* Ga impurity at the (10-11) symmetric tilt boundary with [1-210] tilt axis in hexagonal close-packed Ru, one impurity atom per 0.66 nm²: DFT-PBEsol (remark: the same calculation in r2SCAN missed its lab check) segregation energy at the most stable site, relative to a substitutional site in bulk Ru (negative = favorable segregation) -0.60 eV
* nitrogen-vacancy–hydrogen complex near the interface of Si3N4-capped polar GaN, 1.2 Å deep in a-Si3N4 on Ga-face GaN (0001), interface 1: hybrid DFT (HSE06) (remark: one site in one model) total spin magnetization in charge state 0 0.00 μB, shortest bond distance from the H atom, to a neighbouring Si, charge state 0 1.458 Å, IAO partial charge on H (charge state 0) -0.16 e
* amorphous InGaZnO_x (In/Ga/Zn molar ratio 3/2/1), O atom (bonded to 2 In and 1 Zn; to 2 In, 1 Ga and 1 Zn without the defect; 3.43 Å from the defect) at interstitial H (charge -1; as H on metal; nearest metals Ga at 1.6 Å, In at 2.3 Å, Zn at 2.7 Å, In at 2.8 Å and In at 3.3 Å): LAK on r2SCAN geometries (remark: such values missed their lab check; a learned potential made the glass; usually not the lowest form at this charge) C_Q(¹⁷O) 3.37 MHz
* hydroxylated m-HfO2(-111) with 2.3 terminal OH, 2.3 bridging OH and 2.3 H2O per nm², surface Hf atom (bonded to 6 O, and to S of the adsorbate; 1.9 Å below the adsorbate-free surface's top heavy atom) beside reacted H2S (split into SH (on Hf) and H (on O)), adsorbate coverage of 0.76 per nm²: r2SCAN on r2SCAN+rVV10 geometries (remark: other products may be lower) Hf Bader charge (ground state) 2.61 e, net Bader charge of the core-ionized hafnium atom, core-hole charge included 2.71 e
* N vacancy with added 2 H near the interface of pseudomorphic Al0.25Ga0.75N on GaN(0001), at a depth of 1.6 Å in GaN, measured from interface 1 between its Ga face (0001) and Al0.25Ga0.75N: TASK (remark: one site in one model; the same calculation in HSE06 missed its lab check) (+1/-1) charge transition level above the VBM of GaN 2.91 eV
* aqueous reaction Si(CH3)2(OSiH3)(CH=CH2) + H3PO4 → Si(CH3)2(CH=CH2)(OP(O)(OH)2) + SiH3(OH), 1 M undissociated species in pure water, implicit solvent only: r2SCAN-D4/SMD//B3LYP-D4 (remark: checked against only a few measurements) ΔG at 25 °C 2.4 kJ/mol
* bare Co(0001), Cl atom (bonded to 3 Co of the surface) of the adsorbed product of the step MoO2Cl2 → MoO2Cl* + Cl*, coverage 1.19 per nm²: PBEsol ΔSCF on r2SCAN+rVV10 geometries (remark: not checked against measurements; the product may have lower forms) Cl 2p3/2 binding energy shift relative to Cl bonded to Mo in gas-phase MoO2Cl2 (work function of the adsorbate-free surface added) -2.77 eV
* beta-gallium oxide (C2/m), complex of a gallium vacancy defect and a titanium-for-gallium substitution, charge +1, spin 1/2, on the Ga site with 4 O at a mean 1.84 Å and the Ga site with 4 O at a mean 1.84 Å, about C2 symmetry, nucleus: O with 4 Ga at 1.88 to 2.09 Å, 2.79 Å from the atom with the most spin, mean of 2 alike: r2SCAN on HSE06 geometries (remark: the ground state is unsure; may be spin-contaminated) nuclear quadrupole coupling constant of ¹⁷O -2.19 MHz, net spin within the atom's Voronoi cell 0.025 electrons
* Ru at the coincidence interface of Ir(111) with N-terminated WC-type TaN(0001), one solute atom per 1.02 nm², matched at 16:13 surface cells, rotated by 13.9°, TaN strained by 2.7% and 2.7%: DFT-PBEsol (remark: not checked against measurements; an idealized interface, with no sites tried inside the TaN) segregation energy at the most stable site, relative to a substitutional site in bulk Ir (negative = favorable segregation) -0.09 eV
* α-cristobalite SiO2(101) with 4.9 single silanols per nm², band of the bend of OH bonded to Si (mixed with the Si-O stretch of OH bonded to Si; the lower in wavenumber of 2 such; one mode per cell) at the reacting site before the step O-HfCl3* + NH3 → O-HfCl2(NH2)* + HCl (earlier: HfCl4 binds at O-H and loses Cl as HCl), 1.6 nm² cell: r2SCAN+rVV10 (remark: such values missed their lab check in r2SCAN+rVV10) ω_harm 874 cm-1
* zircon-type hafnium silicate, scandium-for-hafnium substitution, charge +1, spin 1, about C1 symmetry, nucleus: Sc with 8 O at 2.05 to 2.77 Å, part of the defect, 2.29 Å from the atom with the most spin: hybrid DFT (HSE06) (remark: a lower, rearranged state exists) net spin within the atom's Voronoi cell -0.007 electrons, N_s↑ − N_s↓ in the atom's PAW sphere -0.001 electrons, integrated p spin density inside the atomic PAW sphere -0.002 electrons, d-orbital spin population in the atom's PAW sphere -0.008 electrons
* a 5-atom Nb cluster on Ag(111), unreacted with the surface: DFT-PBEsol (remark: the same calculation in r2SCAN+rVV10 missed its lab check) energy of the non-flat (heaped or upright) geometry referenced to the flat-lying geometry 0.02 eV
* bare C54-TiSi2(001), surface Si atom (bonded to Si and 3 Ti, and to N of the adsorbate; 0.1 Å above the adsorbate-free surface's top heavy atom) beside intact adsorbed SiH2(NHtBu)2, coverage 0.64 per nm²: r2SCAN ΔSCF on r2SCAN+rVV10 geometries (remark: its lab check passed, but had no case like this; the thin slab distorts; the surface is metastable, as it has a lower form; at best metastable, as a reacted form is lower) Si 2p3/2 core-level binding energy relative to E_F (calibrated against one experimental peak) 99.53 eV, Si 2p3/2 core-level shift with respect to the substrate line 0.56 eV, Si 2p3/2 initial-state shift vs. the substrate line 0.57 eV, core-hole screening contribution to the Si 2p3/2 BE shift relative to the substrate signal -0.01 eV
* monoclinic zirconia, niobium-for-zirconium substitution, total magnetic moment 0 μB for q = +1 and 1 μB for q = 0: HISS + one-dimensional multiphonon theory with HSE06 coupling (remark: such values missed their lab check badly, and real capture can be far faster) direct multiphonon electron capture cross-section at 300 K, charge state +1 3.8e-15 cm²
* CuAl2 (copper dialuminide) (I4/mcm), pair of substitutional titanium (replacing aluminum) and interstitial nitrogen atoms, θ phase, supercell of 96 sites, pair separation 4.54 Å, no common host neighbour, N coordinated by 4 Al: DFT (r2SCAN) relaxation volume change ΔV_rel on pairing 0.0 Å^3, maximum host-atom displacement 0.17 Å, Ti Bader charge 1.14 e, minimum Ti-Cu distance 2.63 Å, off-centre shift of titanium relative to its lattice site 0.17 Å, N Bader charge -2.41 e
* SiC (silicon carbide) (P6_3mc), substitutional Be on the Si site at the Si-core 90° Shockley partial in the basal plane, 4H polytype, Burgers vector 1/3⟨1-100⟩, line along ⟨11-20⟩, glide plane (0001), core structure: glide set, with the double-period reconstruction, one defect per 12.3 Å of line: DFT (r2SCAN) (remark: this method missed its lab check in Si) defect–dislocation interaction energy, attraction counted as positive, Fermi energy 0.48 eV above the valence band edge 3.26 eV, defect–dislocation interaction energy, attraction counted as positive, Fermi energy 2.4 eV above the valence band edge 0.29 eV
* an N dangling bond (backed by two Si and one Ga) near the interface of Si3N4 on the polar faces of Al0.25Ga0.75N, 1.5 Å into the amorphous Si3N4 from interface 1, the metal face, (0001), of Al0.25Ga0.75N against Si3N4, total charge 0, reaction: N-H + H′2 → N-H′ + HH′: hybrid DFT (HSE06) (remark: one path at one site in one model; not checked against measurements) initial state (IS) energy with the noninteracting neutral passivated defect and H2 gas molecule as the reference 0.84 eV, transition-state energy E_TS referenced to the isolated neutral passivated dangling bond and H2(g) 2.34 eV, energy of the final configuration relative to an isolated uncharged passivated centre and one H2 molecule in vacuum 0.84 eV
* (010) surface of NiSi (indexed in Pnma with b as the shortest axis), initially clean, following adsorption of 14.2 bromine atoms per nm², 1.13 nm² slab cell: r2SCAN+rVV10 (remark: a rebuilt layer, which a real surface needn't reach; the starting surface has a lower form) final-state mean Bader charge of surface silicon bonded to 1 added Br 0.87 e
* oxygen vacancy near the a-La2O3/a-SiO2 interface, layer: amorphous SiO2, distance from interface 2: 4.6 Å, bonded atoms: 2 Si: HISS (remark: one site in one model; the defect moves or rebonds away from this site; not converged with the cell's size; an unsure charge correction; the same calculation in HSE06 missed its lab check) E_t − E_v (+2/0), a-La2O3 4.12 eV
* Mo (molybdenum) (Im-3m), ordered alloy with magnesium at a site fraction x = 1/16 on the molybdenum sublattice, Mo15Mg (Pm-3m), neutral cell, [100] uniaxial tension with lateral and shear stresses relaxed: DFT (r2SCAN) strain energy at 1% tensile strain 1.7 meV per atom, strain energy at 2.5% tensile strain 10.3 meV per atom, strain energy at 5% tensile strain 38.6 meV per atom, strain energy at 7.5% tensile strain 81.0 meV per atom, strain energy at 10% tensile strain 133.8 meV per atom, strain energy at 12.5% tensile strain 193.1 meV per atom
* product adduct in the gas-phase ligand-exchange reaction of MoH3Cl2 with AlH3 to give MoH4Cl and AlH2Cl, multiplicity = 2: PW6B95-D3(BJ)//ωB97X-D3(BJ) (remark: not checked against measurements) relative enthalpy ΔH at 298 K (isolated reactants taken as zero) -191.4 kJ/mol
* amorphous In-Ga-Zn oxide (In:Ga:Zn = 2:1:2), O atom (bonded to 1 In and 3 Zn; 3.81 Å from the defect) at two interstitial H from a split H2 (charge 0; as one H on metal and a hydroxyl; the metals nearest to either H are In at 1.9 Å, Zn at 2.4 Å, Zn at 2.4 Å, Zn at 2.5 Å and Zn at 2.5 Å): DFT (r2SCAN) (remark: such values missed their lab check; a learned potential made the glass) C_Q(¹⁷O) 1.11 MHz, EFG asymmetry parameter η 0.73
* Ge(111), with one H on each top Ge atom, after adsorbing 0.8 HF per nm², 1.25 nm² cell: rev-vdW-DF2//r2SCAN+rVV10 (remark: a rebuilt layer, which a real surface needn't reach; r2SCAN+rVV10 missed its lab check on level shifts) vacuum-level shift ΔE_vac from the unmodified surface, with the slab-interior potential as reference 0.48 eV
* (0001) surface of β-Si3N4 terminated by NH2 (6.0 nm⁻²) and NH (6.0 nm⁻²), etch step (*N)2(*NH)Si(OH) + HF(g) + H2O(g) → (*N)2SiF(OH)···*NH2 + H2O(g) (HF adding across the Si-N back bond (to *NH), with H2O as the proton's relay), A_cell = 1.50 nm²: HSE06-D3(BJ)//r2SCAN+rVV10 with a ωB97M-V cluster correction (remark: not checked against measurements; a proton is already shared or passed in the adsorbed state) total binding energy of the two coadsorbed reactants relative to the free molecules and surface (negative if bound) -1.12 eV
* a single Mg adatom on monolayer 1T-SnS2, including any reaction with the surface: rev-vdW-DF2 (remark: the same calculation in r2SCAN+rVV10 missed its lab check; it reacts with the surface, and a lower structure may well be missing) single-atom adsorption strength relative to the gas-phase atom (higher = more strongly bound) 2.22 eV
* HCOO(ads) → CO2(ads) + H(ads) on the Pt(111) surface: optB88-vdW//rev-vdW-DF2 (remark: not checked against measurements) ΔE_r (each adsorbed species calculated separately) -0.33 eV
* amorphous InZnO_x (In/Zn = 1/5), Zn atom (bonded to 5 O; to 4 O without the defect; 3.71 Å from the defect) at an O vacancy (charge 0; the missing O was bonded to 1 In and 3 Zn; nearest metals In at 2.1 Å, Zn at 2.2 Å, Zn at 2.5 Å, Zn at 2.7 Å and Zn at 3.1 Å): LAK on r2SCAN geometries (remark: such values missed their lab check; a learned potential made the glass; it may ionize in a larger cell) QCC C_Q for Zn-67 -24.7 MHz
* gaseous BMe3(PH3), name: trimethyl(phosphine)boron: binary-encounter-Bethe (BEB) theory on G0W0 levels//ωB97X-D3(BJ) (remark: not checked against measurements) total electron ionization cross section at 100 eV 16.7 Å², total electron ionization cross section at 200 eV 12.8 Å², total electron ionization cross section at 500 eV 7.26 Å², total electron ionization cross section at 1000 eV 4.34 Å²
* Si4O5N2 on Si(001), N atom (bonded to 3 Si at 1.71 to 1.73 Å; 3.4 Å from the defect's centre; 1.9 Å into the amorphous Si4O5N2 from the interface) at an N dangling bond (backed by two Si) with added F (charge 0; 5.0 Å into the amorphous Si4O5N2 from the interface) in a stack: PBEsol ΔSCF on HSE06 geometries (remark: atoms' shifts narrowly missed their lab check; one small model of the interface) N 1s core-level shift relative to the same atom in the defect-free structure 0.20 eV, initial-state N 1s binding energy shift relative to the same atom in the defect-free structure 0.22 eV, core-hole screening contribution to the N 1s shift with respect to the same atom in the absence of the defect -0.02 eV
* Si (silicon), substitutional selenium impurity, neutral charge state: hybrid DFT (HSE06) (remark: rough, as its electronic state depends on the k-points) Se-Si bond length (4 nearest Si atoms) 2.53 Å
* near-interface Si dangling bond with three C neighbours at nitrided SiO2 on the (0001) and (000-1) faces of 4H-SiC, 0.7 Å into the 4H-SiC from interface 1, the Si face, (0001), of 4H-SiC against nitrided SiO2, total charge 0, reaction: Si• + HCl → Si-Cl + H: HSE06 + transition-state theory with a kT/h prefactor (remark: one path at one site in one model; not checked against measurements) log10(k_f/s⁻¹) with zero-point energy correction at 125 °C 10.8, log10(k_f/s⁻¹) with zero-point energy correction at 400 °C 11.9, log10 of the reverse-reaction rate per second with zero-point vibrational energy correction, 125 °C 4.5, log10 of the reverse-reaction rate per second with zero-point vibrational energy correction, 400 °C 8.1
* amorphous In-Ga-Zn oxide (In:Ga:Zn = 2:1:3), O atom (bonded to 1 In and 3 Zn at 1.94 to 2.13 Å), defect-free, quenched sample 6: LAK on r2SCAN geometries (remark: such values missed their lab check; a learned potential made the glass) C_Q(¹⁷O) 1.45 MHz